Computed values

| Crystal | Case | Functional | Remark | ¹⁷O NMR quadrupolar coupling magnitude abs(C_Q), averaged over 8 sites [MHz] | Smallest absolute ¹⁷O quadrupole coupling constant C_Q among 8 sites [MHz] | Largest absolute ¹⁷O quadrupole coupling constant C_Q among 8 sites [MHz] | 1σ variation over 8 sites in the unsigned ¹⁷O NMR quadrupolar coupling C_Q [MHz] |
|---|---|---|---|---|---|---|---|
| amorphous InGaZnO4 of low density (5.53 g/cm³) | O atom (of those within 4 Å) whose 1s level changes most at an O vacancy holding two H (charge 0) | r2SCAN meta-GGA | such values missed their lab check; a learned potential made the glass; some sites aren't minima in HSE06; some sites include a lasting rearrangement of the glass | 4.09 | 2.35 | 5.72 | 1.24 |